Relaxed structures from a DFT study of Mo on Ge's site in Ge (Fd-3m)

They can include metastable forms and reference structures, such as a clean host or a free molecule. Learned potentials proposed many of the starting structures, and made any amorphous part.

A periodic cell (Ge255Mo, net moment 2 μB), relaxed in HSE06:
256
Lattice="-11.372 11.372 11.372 11.372 -11.372 11.372 11.372 11.372 -11.372" pbc="T T T"
Ge 9.93 12.774 -9.931
Ge 8.528 8.527 -8.529
Ge 11.372 11.361 -8.518
Ge 8.518 14.216 -8.518
Ge 7.107 7.107 -7.107
Ge 12.793 7.107 -7.107
Ge 9.948 9.941 -7.098
Ge 7.098 12.792 -7.098
Ge 8.53 5.686 -5.686
Ge 14.214 5.685 -5.686
Ge 5.686 8.529 -5.686
Ge 11.374 8.524 -5.68
Ge 8.528 11.372 -5.684
Ge 5.68 14.217 -5.68
Ge 7.108 4.265 -4.265
Ge 12.793 4.264 -4.264
Ge 4.264 7.108 -4.264
Ge 9.95 7.105 -4.261
Ge 7.107 9.95 -4.263
Ge 4.261 12.793 -4.261
Ge 8.528 2.843 -2.843
Ge 14.215 2.843 -2.843
Ge 5.687 5.687 -2.843
Ge 11.372 5.684 -2.841
Ge 2.843 8.53 -2.843
Ge 8.529 8.529 -2.843
Ge 5.686 11.373 -2.843
Ge 2.841 14.216 -2.841
Ge 7.107 1.422 -1.421
Ge 12.794 1.422 -1.421
Ge 18.478 1.421 -1.422
Ge 4.265 4.265 -1.422
Ge 9.949 4.264 -1.42
Ge 15.636 4.264 -1.421
Ge 1.422 7.109 -1.422
Ge 7.108 7.108 -1.422
Ge 12.793 7.107 -1.421
Ge 4.264 9.952 -1.421
Ge 9.951 9.951 -1.421
Ge 1.42 12.793 -1.421
Ge 7.107 12.794 -1.421
Ge 4.264 15.636 -1.421
Ge 1.421 18.479 -1.421
Ge 8.528 0 0
Ge 14.215 0 0.001
Mo 0.002 2.843 -0.002
Ge 5.685 2.843 0
Ge 11.372 2.843 0
Ge 17.058 2.843 0
Ge 2.855 5.698 0
Ge 8.528 5.686 0
Ge 14.215 5.686 0
Ge 0 8.529 0
Ge 5.692 8.535 -0.002
Ge 11.372 8.529 0
Ge 2.842 11.372 0.001
Ge 8.53 11.374 -0.001
Ge 0 14.215 0
Ge 5.685 14.215 0
Ge 2.842 17.058 0
Ge 0 19.902 0
Ge 1.422 -1.423 1.422
Ge 7.108 -1.422 1.422
Ge 12.793 -1.421 1.421
Ge 4.265 1.421 1.422
Ge 9.95 1.422 1.421
Ge 15.636 1.422 1.421
Ge 1.443 4.286 1.443
Ge 7.107 4.264 1.421
Ge 12.794 4.264 1.421
Ge -1.422 7.109 1.422
Ge 4.275 7.118 1.424
Ge 9.95 7.107 1.421
Ge 1.421 9.95 1.422
Ge 7.111 9.954 1.422
Ge -1.421 12.793 1.421
Ge 4.264 12.794 1.421
Ge 1.42 15.637 1.421
Ge -1.421 18.48 1.421
Ge 2.843 -2.844 2.843
Ge 8.529 -2.843 2.843
Ge 14.214 -2.843 2.843
Ge 5.686 0 2.843
Ge 11.372 0.002 2.841
Ge 17.056 0 2.844
Ge 8.528 2.843 2.843
Ge 14.215 2.843 2.843
Ge 5.688 5.687 2.843
Ge 11.371 5.684 2.841
Ge -2.844 8.53 2.844
Ge 2.843 8.531 2.844
Ge 8.529 8.529 2.843
Ge 0 11.372 2.843
Ge 5.685 11.372 2.843
Ge -2.842 14.216 2.841
Ge 2.841 14.214 2.842
Ge -0.001 17.058 2.843
Ge 2.855 2.843 2.855
Ge -0.001 5.698 2.855
Ge 7.106 -4.264 4.264
Ge 12.793 -4.264 4.264
Ge 4.264 -1.421 4.264
Ge 9.949 -1.418 4.261
Ge 15.635 -1.422 4.265
Ge 1.422 1.421 4.265
Ge 7.108 1.421 4.265
Ge 12.793 1.422 4.265
Ge -1.423 4.266 4.266
Ge 4.275 4.267 4.275
Ge 9.95 4.264 4.264
Ge 15.635 4.265 4.265
Ge -4.265 7.107 4.264
Ge 1.423 7.118 4.275
Ge 7.108 7.108 4.266
Ge 12.794 7.104 4.261
Ge -1.422 9.952 4.265
Ge 4.265 9.952 4.266
Ge 9.95 9.95 4.264
Ge -4.262 12.793 4.261
Ge 1.42 12.794 4.265
Ge 7.107 12.793 4.264
Ge -1.421 15.636 4.264
Ge 4.261 15.637 4.261
Ge 8.528 -5.686 5.684
Ge 14.215 -5.685 5.685
Ge 5.685 -2.843 5.686
Ge 11.374 -2.837 5.68
Ge 2.843 -0.001 5.687
Ge 8.529 0 5.686
Ge 14.214 0.001 5.686
Ge 0 2.843 5.685
Ge 5.692 2.841 5.692
Ge 11.372 2.843 5.686
Ge -2.844 5.687 5.687
Ge 2.843 5.687 5.688
Ge 8.529 5.685 5.686
Ge 14.214 5.686 5.686
Ge -5.686 8.529 5.686
Ge -0.002 8.535 5.692
Ge 5.686 8.529 5.687
Ge 11.369 8.523 5.68
Ge -2.843 11.373 5.686
Ge 2.842 11.373 5.686
Ge 8.528 11.372 5.685
Ge -5.68 14.218 5.68
Ge -0.001 14.215 5.686
Ge 5.68 14.213 5.68
Ge 12.794 -7.107 7.106
Ge 4.263 -4.264 7.107
Ge 9.948 -4.254 7.097
Ge 1.421 -1.422 7.108
Ge 7.106 -1.421 7.107
Ge 12.793 -1.421 7.107
Ge -1.421 1.422 7.108
Ge 4.265 1.421 7.108
Ge 9.951 1.422 7.108
Ge -4.265 4.265 7.108
Ge 1.421 4.264 7.108
Ge 7.111 4.265 7.111
Ge 12.792 4.264 7.108
Ge -7.107 7.106 7.107
Ge -1.422 7.108 7.108
Ge 4.265 7.108 7.109
Ge 9.95 7.107 7.107
Ge -4.264 9.95 7.107
Ge 12.795 9.94 7.097
Ge 1.422 9.954 7.111
Ge 7.107 9.951 7.108
Ge -7.097 12.792 7.097
Ge -1.422 12.794 7.108
Ge 4.263 12.794 7.108
Ge 7.097 15.639 7.098
Ge 5.684 -5.686 8.529
Ge 11.372 -5.674 8.518
Ge 2.842 -2.843 8.53
Ge 8.528 -2.841 8.529
Ge 0 0 8.529
Ge 5.686 0.001 8.53
Ge 11.371 0 8.529
Ge -2.843 2.843 8.529
Ge 2.843 2.843 8.529
Ge 8.531 2.842 8.531
Ge -5.687 5.685 8.53
Ge 0 5.686 8.529
Ge 5.685 5.685 8.53
Ge 11.371 5.686 8.529
Ge -8.529 8.527 8.529
Ge -2.843 8.529 8.53
Ge 2.842 8.529 8.53
Ge 8.528 8.528 8.529
Ge -5.685 11.372 8.528
Ge -0.001 11.374 8.531
Ge 5.685 11.371 8.529
Ge 11.371 11.36 8.517
Ge -8.517 14.215 8.517
Ge 8.517 14.215 8.518
Ge 9.929 -7.086 9.93
Ge 7.097 -4.254 9.948
Ge 4.261 -1.418 9.95
Ge 1.42 1.422 9.95
Ge -1.421 4.264 9.95
Ge -4.261 7.104 9.95
Ge -7.098 9.94 9.948
Ge 9.949 9.949 9.95
Ge -9.929 12.771 9.927
Ge 9.95 -1.422 9.951
Ge 7.107 1.422 9.951
Ge 4.264 4.264 9.951
Ge 9.951 4.265 9.952
Ge 1.421 7.107 9.951
Ge 7.107 7.107 9.95
Ge -1.422 9.951 9.951
Ge 4.263 9.95 9.951
Ge 8.517 -5.674 11.372
Ge 5.68 -2.837 11.374
Ge 2.84 0.002 11.373
Ge 8.529 0 11.372
Ge 0 2.843 11.372
Ge 5.685 2.843 11.372
Ge -2.842 5.684 11.373
Ge 2.841 5.684 11.372
Ge 8.528 5.686 11.372
Ge -5.68 8.523 11.374
Ge 0 8.529 11.372
Ge 5.68 8.523 11.37
Ge -8.518 11.36 11.372
Ge 8.517 11.361 11.372
Ge 7.106 -7.106 12.794
Ge 4.263 -4.264 12.794
Ge 1.42 -1.421 12.794
Ge 7.107 -1.421 12.794
Ge -1.421 1.422 12.794
Ge 4.264 1.422 12.793
Ge -4.265 4.264 12.793
Ge 1.42 4.264 12.794
Ge 7.107 4.264 12.793
Ge -7.108 7.107 12.794
Ge -1.421 7.107 12.793
Ge 4.261 7.104 12.794
Ge 7.098 9.941 12.796
Ge 5.685 -5.686 14.216
Ge 2.842 -2.843 14.214
Ge 0 0 14.215
Ge 5.685 0 14.214
Ge -2.843 2.843 14.215
Ge 2.842 2.843 14.215
Ge -5.686 5.685 14.214
Ge -0.001 5.686 14.215
Ge 5.686 5.686 14.214
Ge 4.265 -1.422 15.635
Ge 1.421 1.422 15.637
Ge -1.422 4.264 15.637
Ge 4.264 4.265 15.636
Ge 2.843 0 17.056
Ge 0 2.843 17.058
Ge -1.422 1.421 18.478

A periodic cell (Ge255Mo, charge -1, net moment 3 μB), relaxed in r2SCAN:
256
Lattice="-11.352 11.352 11.352 11.352 -11.352 11.352 11.352 11.352 -11.352" pbc="T T T"
Ge 9.915 12.754 -9.915
Ge 8.513 8.512 -8.513
Ge 11.348 11.341 -8.503
Ge 8.502 14.186 -8.502
Ge 7.093 7.093 -7.093
Ge 12.77 7.094 -7.094
Ge 9.929 9.922 -7.083
Ge 7.083 12.767 -7.083
Ge 8.515 5.675 -5.676
Ge 14.189 5.675 -5.676
Ge 5.674 8.513 -5.674
Ge 11.353 8.507 -5.67
Ge 8.513 11.351 -5.673
Ge 5.669 14.191 -5.669
Ge 7.094 4.257 -4.257
Ge 12.77 4.255 -4.255
Ge 4.255 7.093 -4.255
Ge 9.932 7.091 -4.252
Ge 15.606 7.095 -4.258
Ge 7.093 9.931 -4.254
Ge 4.252 12.77 -4.252
Ge 4.257 18.444 -4.257
Ge 8.513 2.838 -2.838
Ge 14.19 2.838 -2.837
Ge 5.676 5.676 -2.837
Ge 11.352 5.673 -2.835
Ge 2.837 8.514 -2.837
Ge 8.514 8.514 -2.837
Ge 5.675 11.352 -2.837
Ge 2.835 14.191 -2.835
Ge 7.093 1.419 -1.418
Ge 12.771 1.42 -1.418
Ge 18.446 1.418 -1.418
Ge 4.256 4.257 -1.419
Ge 9.93 4.256 -1.417
Ge 15.609 4.256 -1.418
Ge 1.418 7.094 -1.418
Ge 7.094 7.095 -1.418
Ge 12.77 7.094 -1.417
Ge 4.257 9.932 -1.418
Ge 9.933 9.933 -1.418
Ge 1.417 12.769 -1.417
Ge 7.094 12.771 -1.418
Ge 4.255 15.608 -1.417
Ge 1.418 18.447 -1.418
Ge 8.513 0 0
Ge 14.19 0 0.001
Ge 5.674 2.838 0
Ge 11.351 2.838 0
Ge 17.029 2.838 0.001
Ge 2.848 5.686 0.003
Ge 8.513 5.677 0.001
Ge 14.19 5.676 0
Ge -0.001 8.512 0.001
Ge 5.682 8.52 -0.001
Ge 11.351 8.514 0
Ge 2.838 11.351 0.001
Ge 8.517 11.355 -0.001
Ge 0 14.189 0
Ge 5.675 14.19 0
Ge 2.837 17.028 0
Ge -0.001 19.867 0
Ge 1.418 -1.42 1.42
Ge 7.095 -1.42 1.42
Ge 12.77 -1.419 1.419
Ge 4.256 1.417 1.42
Ge 9.931 1.42 1.419
Ge 15.608 1.418 1.42
Ge 1.435 4.274 1.439
Ge 7.093 4.256 1.419
Ge 12.771 4.256 1.419
Ge -1.421 7.094 1.421
Ge 4.266 7.105 1.423
Ge 9.932 7.094 1.42
Ge 15.607 7.094 1.42
Ge 1.418 9.932 1.42
Ge 7.098 9.937 1.42
Ge -1.419 12.769 1.419
Ge 4.256 12.771 1.42
Ge 1.417 15.609 1.419
Ge -1.42 18.446 1.419
Ge 4.256 18.446 1.42
Ge 2.837 -2.838 2.839
Ge 8.514 -2.837 2.838
Ge 14.189 -2.838 2.838
Ge 5.676 0 2.838
Ge 11.353 0.003 2.835
Ge 17.025 -0.001 2.84
Ge 2.848 2.84 2.85
Ge 8.513 2.838 2.838
Ge 14.19 2.838 2.838
Ge 5.678 5.677 2.839
Ge 11.351 5.673 2.836
Ge -2.839 8.514 2.838
Ge 2.839 8.516 2.84
Ge 8.514 8.514 2.838
Ge 0 11.351 2.838
Ge 5.676 11.352 2.838
Ge -2.835 14.191 2.835
Ge 2.835 14.189 2.837
Ge -0.001 17.028 2.838
Ge 0.002 5.687 2.851
Ge 7.093 -4.256 4.256
Ge 12.77 -4.257 4.257
Ge 4.256 -1.419 4.257
Ge 9.932 -1.415 4.254
Ge 15.606 -1.421 4.259
Ge 1.418 1.418 4.258
Ge 7.095 1.419 4.258
Ge 12.77 1.419 4.257
Ge -1.421 4.257 4.258
Ge 4.267 4.259 4.268
Ge 9.932 4.256 4.257
Ge 15.608 4.256 4.259
Ge -4.258 7.094 4.258
Ge 1.421 7.106 4.269
Ge 7.096 7.095 4.259
Ge 12.771 7.091 4.254
Ge -1.42 9.933 4.258
Ge 4.257 9.935 4.259
Ge 9.932 9.932 4.257
Ge -4.254 12.77 4.253
Ge 1.417 12.77 4.258
Ge 7.094 12.771 4.257
Ge -1.419 15.608 4.257
Ge 4.252 15.609 4.254
Ge 8.512 -5.675 5.674
Ge 14.189 -5.677 5.676
Ge 5.675 -2.837 5.676
Ge 11.353 -2.832 5.67
Ge 2.838 -0.001 5.676
Ge 8.514 0.001 5.676
Ge 14.189 0.001 5.677
Ge -0.001 2.838 5.675
Ge 5.681 2.835 5.682
Ge 11.351 2.838 5.676
Ge -2.839 5.676 5.677
Ge 2.838 5.677 5.678
Ge 8.514 5.675 5.677
Ge 14.189 5.675 5.676
Ge -5.676 8.513 5.675
Ge -0.002 8.519 5.683
Ge 5.676 8.514 5.677
Ge 11.349 8.507 5.67
Ge -2.838 11.352 5.676
Ge 2.837 11.353 5.677
Ge 8.513 11.352 5.676
Ge -5.67 14.191 5.67
Ge -0.001 14.19 5.677
Ge 5.669 14.187 5.671
Ge 12.77 -7.095 7.096
Ge 9.929 -4.247 7.085
Ge 1.418 -1.42 7.096
Ge 7.093 -1.418 7.094
Ge 12.77 -1.42 7.095
Ge -1.42 1.419 7.096
Ge 4.256 1.418 7.096
Ge 9.932 1.418 7.096
Ge -4.258 4.256 7.096
Ge 1.418 4.256 7.095
Ge 7.097 4.257 7.099
Ge 12.769 4.256 7.096
Ge -1.42 7.094 7.096
Ge 4.257 7.096 7.098
Ge 9.931 7.094 7.096
Ge -4.256 9.931 7.094
Ge 1.418 9.936 7.1
Ge 7.094 9.933 7.097
Ge 12.772 9.921 7.083
Ge -7.085 12.767 7.084
Ge -1.42 12.771 7.096
Ge 4.256 12.77 7.096
Ge 9.931 12.769 7.096
Ge 7.083 15.611 7.084
Ge 5.673 -5.675 8.513
Ge 11.349 -5.665 8.503
Ge 2.837 -2.838 8.515
Ge 8.512 -2.836 8.513
Ge 0 0 8.514
Ge 5.675 0.001 8.515
Ge 11.351 -0.001 8.514
Ge -2.839 2.838 8.514
Ge 2.837 2.838 8.514
Ge 8.516 2.837 8.516
Ge -5.676 5.675 8.515
Ge 0 5.676 8.514
Ge 5.675 5.675 8.515
Ge 11.351 5.676 8.514
Ge -8.514 8.512 8.513
Ge -2.838 8.513 8.515
Ge 2.837 8.514 8.515
Ge 8.513 8.514 8.515
Ge 11.353 11.338 8.502
Ge -5.674 11.351 8.513
Ge -0.001 11.354 8.517
Ge 5.675 11.351 8.515
Ge -8.502 14.188 8.502
Ge 8.5 14.192 8.502
Ge 9.91 -7.076 9.914
Ge 7.083 -4.246 9.931
Ge 4.252 -1.416 9.933
Ge 9.932 -1.42 9.934
Ge 1.417 1.42 9.933
Ge 7.094 1.419 9.934
Ge -1.419 4.256 9.933
Ge 4.255 4.256 9.934
Ge 9.933 4.257 9.934
Ge -4.254 7.09 9.933
Ge 1.417 7.094 9.934
Ge 7.093 7.094 9.934
Ge -7.084 9.921 9.931
Ge -1.42 9.933 9.934
Ge 4.256 9.932 9.934
Ge 9.931 9.932 9.933
Ge -9.911 12.747 9.912
Mo 11.354 -8.515 11.346
Ge 8.5 -5.664 11.351
Ge 5.669 -2.832 11.355
Ge 2.835 0.002 11.353
Ge 8.513 -0.001 11.352
Ge 0 2.838 11.353
Ge 5.675 2.838 11.352
Ge -2.836 5.674 11.353
Ge 2.835 5.673 11.352
Ge 8.513 5.676 11.352
Ge -5.67 8.507 11.355
Ge -0.001 8.514 11.352
Ge 5.67 8.508 11.351
Ge -8.502 11.338 11.35
Ge 8.503 11.341 11.356
Ge 7.094 -7.095 12.773
Ge 1.417 -1.419 12.772
Ge 7.094 -1.419 12.771
Ge -1.419 1.42 12.773
Ge 4.256 1.419 12.772
Ge -4.258 4.256 12.772
Ge 1.417 4.256 12.773
Ge 7.095 4.256 12.771
Ge -1.42 7.094 12.772
Ge 4.252 7.091 12.772
Ge 7.083 9.922 12.775
Ge 5.675 -5.676 14.191
Ge 2.837 -2.839 14.189
Ge 0 0 14.191
Ge 5.676 0 14.189
Ge -2.838 2.838 14.191
Ge 2.838 2.838 14.191
Ge -5.677 5.675 14.19
Ge -0.001 5.676 14.191
Ge 5.676 5.675 14.189
Ge 4.257 -1.421 15.607
Ge 1.418 1.419 15.61
Ge -1.42 4.256 15.611
Ge 4.257 4.257 15.609
Ge 2.839 -0.002 17.025
Ge -0.001 2.837 17.03

A periodic cell (Ge255Mo, charge -1, net moment 1 μB), relaxed in HSE06:
256
Lattice="-11.372 11.372 11.372 11.372 -11.372 11.372 11.372 11.372 -11.372" pbc="T T T"
Ge 8.526 8.525 -8.527
Ge 11.35 11.364 -8.528
Ge 8.52 14.22 -8.52
Ge 7.106 7.105 -7.106
Ge 12.795 7.108 -7.107
Ge 9.954 9.935 -7.099
Ge 7.102 12.796 -7.102
Ge 8.527 5.684 -5.684
Ge 14.215 5.686 -5.686
Ge 5.684 8.528 -5.684
Ge 11.371 8.519 -5.678
Ge 8.53 11.369 -5.69
Ge 5.682 14.215 -5.682
Ge 7.105 4.265 -4.262
Ge 12.794 4.264 -4.263
Ge 4.263 7.107 -4.263
Ge 9.95 7.101 -4.258
Ge 7.108 9.952 -4.266
Ge 4.261 12.794 -4.261
Ge 8.525 2.841 -2.841
Ge 14.218 2.845 -2.841
Ge 5.682 5.685 -2.838
Ge 11.372 5.682 -2.839
Ge 2.839 8.525 -2.84
Ge 8.529 8.53 -2.843
Ge 5.686 11.372 -2.843
Ge 2.841 14.216 -2.841
Ge 1.428 1.443 -1.428
Ge 7.101 1.422 -1.419
Ge 12.796 1.424 -1.42
Ge 4.255 4.273 -1.416
Ge 9.948 4.262 -1.42
Ge 15.643 4.264 -1.419
Ge 1.421 7.101 -1.422
Ge 7.107 7.11 -1.422
Ge 12.794 7.106 -1.42
Ge 4.264 9.95 -1.423
Ge 9.952 9.952 -1.422
Ge 1.42 12.792 -1.421
Ge 7.109 12.794 -1.423
Ge 4.264 15.637 -1.421
Ge 1.42 18.482 -1.42
Ge 8.525 0.001 0
Ge 14.218 0.001 0
Ge 19.9 -0.008 0.021
Mo 0 2.843 0
Ge 5.675 2.843 0
Ge 11.372 2.843 0
Ge 17.068 2.843 0
Ge 2.843 5.694 0.021
Ge 8.525 5.686 0
Ge 14.218 5.686 0
Ge 0 8.523 0
Ge 5.694 8.539 0.001
Ge 11.372 8.529 0
Ge 2.843 11.37 0.001
Ge 8.533 11.376 0
Ge 0 14.215 0
Ge 5.687 14.215 0
Ge 2.843 17.06 0
Ge 0 19.907 0
Ge 1.421 -1.415 1.422
Ge 7.107 -1.424 1.422
Ge 12.794 -1.42 1.42
Ge -1.428 1.443 1.428
Ge 4.255 1.413 1.417
Ge 9.948 1.424 1.42
Ge 15.643 1.422 1.419
Ge 1.428 4.243 1.428
Ge 7.101 4.264 1.419
Ge 12.796 4.262 1.42
Ge -1.422 7.101 1.422
Ge 4.272 7.123 1.418
Ge 9.949 7.106 1.42
Ge 1.42 9.948 1.42
Ge 7.113 9.957 1.422
Ge -1.421 12.792 1.421
Ge 4.264 12.793 1.421
Ge 1.42 15.638 1.421
Ge -1.421 18.482 1.42
Ge 2.839 -2.839 2.84
Ge 8.529 -2.843 2.843
Ge 14.215 -2.842 2.843
Ge 5.682 0.001 2.839
Ge 11.372 0.004 2.839
Ge 17.062 -0.003 2.841
Ge 8.525 2.845 2.841
Ge 14.218 2.841 2.841
Ge 0.021 5.694 2.844
Ge 5.682 5.689 2.841
Ge 11.372 5.682 2.839
Ge -2.84 8.525 2.84
Ge 2.845 8.533 2.845
Ge 8.529 8.529 2.843
Ge 0 11.37 2.843
Ge 5.688 11.374 2.844
Ge -2.841 14.216 2.841
Ge 2.841 14.214 2.841
Ge -0.001 17.06 2.843
Ge 2.851 2.838 2.852
Ge 7.108 -4.265 4.266
Ge 12.794 -4.262 4.265
Ge 4.263 -1.421 4.263
Ge 9.95 -1.415 4.259
Ge 15.638 -1.42 4.264
Ge 1.416 1.413 4.256
Ge 7.105 1.421 4.262
Ge 12.794 1.422 4.263
Ge -1.417 4.273 4.256
Ge 4.269 4.262 4.27
Ge 9.949 4.264 4.263
Ge 15.639 4.265 4.262
Ge -4.263 7.107 4.263
Ge 1.417 7.123 4.273
Ge 7.106 7.107 4.264
Ge 12.793 7.101 4.259
Ge 9.949 9.948 4.265
Ge -1.424 9.95 4.265
Ge 4.265 9.953 4.266
Ge -4.262 12.794 4.262
Ge 1.421 12.793 4.265
Ge 7.109 12.793 4.267
Ge -1.421 15.637 4.265
Ge 4.261 15.636 4.262
Ge 8.53 -5.683 5.69
Ge 14.21 -5.687 5.689
Ge 5.684 -2.842 5.685
Ge 11.371 -2.833 5.678
Ge 2.838 0.001 5.683
Ge 8.527 0.002 5.684
Ge 14.215 0 5.686
Ge 0 2.843 5.676
Ge 5.69 2.844 5.69
Ge 11.372 2.843 5.685
Ge -2.839 5.685 5.683
Ge 2.841 5.689 5.682
Ge 8.529 5.686 5.686
Ge 14.216 5.684 5.684
Ge -5.685 8.528 5.685
Ge 0 8.539 5.694
Ge 5.687 8.53 5.688
Ge 11.372 8.519 5.678
Ge -2.843 11.372 5.686
Ge 2.844 11.374 5.688
Ge 8.533 11.373 5.689
Ge -5.682 14.215 5.682
Ge 0 14.215 5.687
Ge 5.682 14.216 5.682
Ge 12.788 -7.099 7.116
Ge 4.266 -4.266 7.108
Ge 9.954 -4.249 7.099
Ge 1.422 -1.424 7.107
Ge 7.106 -1.419 7.106
Ge 12.795 -1.422 7.107
Ge -1.42 1.422 7.101
Ge 4.262 1.421 7.105
Ge 9.951 1.421 7.107
Ge -4.263 4.265 7.105
Ge 1.419 4.264 7.101
Ge 7.11 4.264 7.111
Ge 12.793 4.265 7.107
Ge -7.107 7.105 7.106
Ge -1.423 7.11 7.107
Ge 4.263 7.107 7.106
Ge 9.948 7.108 7.107
Ge 12.789 9.935 7.099
Ge -4.266 9.952 7.108
Ge 1.421 9.957 7.114
Ge 7.109 9.951 7.109
Ge -7.103 12.796 7.102
Ge -1.423 12.794 7.109
Ge 4.267 12.793 7.11
Ge 9.955 12.785 7.116
Ge 7.102 15.634 7.102
Ge 5.69 -5.683 8.531
Ge 11.35 -5.678 8.529
Ge 2.843 -2.843 8.529
Ge 8.526 -2.839 8.527
Ge 0 0.001 8.526
Ge 5.683 0.002 8.528
Ge 11.371 -0.002 8.529
Ge -2.842 2.841 8.526
Ge 2.841 2.845 8.526
Ge 8.531 2.842 8.531
Ge -5.684 5.684 8.528
Ge 0 5.686 8.526
Ge 5.686 5.686 8.529
Ge 11.372 5.688 8.529
Ge -8.527 8.525 8.527
Ge -2.843 8.53 8.529
Ge 2.842 8.529 8.529
Ge 8.532 8.533 8.532
Ge -5.69 11.369 8.531
Ge 0 11.376 8.533
Ge 5.689 11.373 8.534
Ge -8.521 14.22 8.52
Ge 8.52 14.21 8.52
Ge 9.944 -7.129 9.944
Ge 1.419 1.424 9.948
Ge -1.42 4.262 9.948
Ge 4.263 4.264 9.949
Ge 1.42 7.106 9.95
Ge 7.107 7.108 9.949
Ge 4.265 9.948 9.95
Ge 7.099 -4.249 9.955
Ge 4.258 -1.415 9.951
Ge 9.951 -1.424 9.952
Ge 7.107 1.421 9.951
Ge 9.951 4.266 9.951
Ge -4.259 7.101 9.95
Ge -7.1 9.935 9.955
Ge -1.423 9.952 9.952
Ge 9.95 9.957 9.951
Ge 7.116 12.785 9.956
Ge 8.528 -5.678 11.351
Ge 5.678 -2.833 11.372
Ge 2.838 0.004 11.372
Ge 8.529 -0.002 11.372
Ge 0 2.843 11.372
Ge 5.685 2.843 11.372
Ge -2.839 5.682 11.372
Ge 2.838 5.682 11.372
Ge 8.529 5.688 11.373
Ge -5.678 8.519 11.372
Ge 0 8.529 11.372
Ge 5.678 8.519 11.373
Ge -8.529 11.364 11.351
Ge 7.116 -7.099 12.789
Ge 4.265 -4.262 12.794
Ge 1.42 -1.42 12.795
Ge 7.107 -1.422 12.795
Ge -1.42 1.424 12.796
Ge 4.263 1.422 12.795
Ge -4.263 4.264 12.795
Ge 1.419 4.262 12.796
Ge 7.107 4.265 12.793
Ge -7.108 7.108 12.795
Ge -1.42 7.106 12.795
Ge 4.258 7.101 12.794
Ge 7.099 9.935 12.79
Ge 5.689 -5.687 14.211
Ge 2.843 -2.842 14.215
Ge 0 0 14.218
Ge 5.686 0 14.215
Ge -2.842 2.845 14.219
Ge 2.841 2.841 14.219
Ge -5.686 5.686 14.215
Ge 0 5.686 14.218
Ge 5.683 5.684 14.216
Ge 4.263 -1.42 15.638
Ge 1.419 1.422 15.643
Ge -1.42 4.264 15.643
Ge 4.262 4.265 15.639
Ge 2.841 -0.003 17.062
Ge 0 2.843 17.068
Ge 0.021 -0.008 19.901
